Computed values

A v_Co^{×} center in GaCoMo (I4mm) (27-atom simulation cell) was studied in PBEsol (remark: doubtful), where its net spin magnetic moment per cell equals 1.408 μ_B. Within r2SCAN+SOC, InAu5Sb2 (P21/m) is found to have a density of states within about 0.4 eV of the Fermi energy of 0.348 states/eV per atom. Within PBEsol+D3, B12SbP (R3m) is found to have an electron effective mass of 0.34 mₑ. A neutral P-on-As antisite (next to 4 Nb and 2 Ta) in Ta2Nb4As3P3 (C2) (36-atom cell, from the pure elements) was studied in r²SCAN, where its ΔEf equals -0.64 eV. Within r²SCAN, BaPdTe (P63/mmc) is found to have a length of lattice vector a of 4.727 Å and a unit-cell parameter c of 9.123 Å. Within PBEsol, a neutral N vacancy (site 2 of 5) in InAl5N5P (Cm) (36-atom cell) is found to have a density of states within about 0.4 eV of the Fermi energy of 0.104 states/eV per atom. A-site-ordered perovskite Mn4Cu3CaO12 was studied in HSE06 (remark: doubtful), where its calculated largest gap near EF equals 1.213 eV, its calculated gap between the highest occupied and lowest unoccupied levels equals 1.213 eV and its largest atomic spin magnetic moment equals 2.919 μ_B. Within MACE-MPA-0 (machine-learned potential), Zn4Ba2Si3GeO14 (Pm) is found to have a formation energy of -2.46 eV per atom. Ga3In12Si2N13 (P1) (closely spaced dopants) was studied in SCAN0 (remark: doubtful: it includes the strain energy of another functional's geometry), where its E_int of the pair (< 0 for attraction) equals -3.300 eV. The (100) surface of PdAu4In (C2/m) (8.7 Å film) was studied in HSE06 (remark: doubtful: it includes the strain energy of another functional's geometry), where its surface energy σ equals 1.03 J/m^2. Within AM05, the (110) surface of zirconium germanate (ZrGeO4) (I41/amd) (11.9-Å-thick slab) is found to have a conduction band minimum below the vacuum level of 3.73 eV. Within r2SCAN+D3(BJ), an ultrathin sheet of VWS4 (Cm) (layer number N = 1) is found to have an average nearest-neighbor distance of 2.362 Å, a vertical distance between the top and bottom atoms of 3.023 Å, a length of lattice vector a of 3.174 Å and a b-axis length of 5.512 Å. Within r²SCAN, a v_Zn^{×} center in ZnCu3Ca4 (Pmm2) (32-atom simulation cell) is found to have a largest displacement of a host atom of 0.126 Å. Within PBEsol, CdZnLi2Rb2Se4 (C222) is found to have a V/N of 24.9 Å³/atom. Experiment gives undoped La2Se3 (I-43d) a band gap of 2.3 eV. A Te_Se center (4-fold site) in lanthanum(III) selenide (La2Se3) (P21/m) (1-in-24 replacement) was studied in MN12-SX, where its calculated largest gap near EF equals 1.404 eV and its calculated gap between the highest occupied and lowest unoccupied levels equals 1.404 eV. Within MVS, Rh2MnTi3 (P4/mmm) is found to have a density of states within about 0.4 eV of the Fermi energy of 0.720 states/eV per atom.